First-principles data

We ran LAK on r²SCAN geometries on an O atom (bonded to 3 In at 2.05 to 2.09 Å) in a-In2O3 (defect-free, melt-quenched sample 1) (remark: such values missed their lab check; a learned potential made the glass) and found that its quadrupole coupling C_Q of ¹⁷O is 4.75 MHz.
When a Pb substitutional on Mg in magnesium monoxide (MgO) (Fm-3m) (most stable geometry for each charge state) is calculated with hybrid DFT (HSE06) (remark: the supercell may bias an open shell's anisotropy; not checked against measurements), the change in formation energy at a hydrostatic volume change of -1.5% (charge +1, Fermi level at the valence band top) is 248 meV, the change in formation energy at a hydrostatic volume change of +1.5% (charge +1, Fermi level at the valence band top) is -238 meV, the change in formation energy at -2% biaxial strain in the (001) plane (charge +1, Fermi level at the valence band top) is 537 meV, the change in formation energy at +2% biaxial strain in the (001) plane (charge +1, Fermi level at the valence band top) is -371 meV, the change in formation energy at -1% strain under uniaxial stress along [110] (charge +1, Fermi level at the valence band top) is 140 meV and the change in formation energy at +1% strain under uniaxial stress along [110] (charge +1, Fermi level at the valence band top) is -58 meV.
When the NH3 + holey h-BN system (one molecule on a free-standing single layer, six atoms of one ring removed, 6 rim atoms bearing one H apiece) (at the saddle point for passage through the sheet) is calculated with r²SCAN+rVV10 (remark: the gas bonds to the opening on its way, and may stay there; the molecule can also react with the sheet), the distance of its centre of mass from the sheet's mid-plane is 0.05 Å, the lateral distance of its centre of mass from the defect's centre is 0.12 Å, the acute angle between the line from the molecule's N to the mean of its H and the sheet's normal is 55 degrees, the Bader charge of the molecule is 0.02 e, the shortest distance from the molecule's N to the sheet's H is 1.80 Å and the shortest distance from the molecule's H to the sheet's H is 1.54 Å.
We ran r²SCAN+rVV10 on octafluorocyclobutane adsorbed on bare TiN(100) (adsorbed without dissociation, 0.86/nm²) (remark: this method missed its lab check; at best metastable, as a reacted form is lower in r2SCAN+rVV10) and found that its adsorption energy (negative if bound) is -0.51 eV.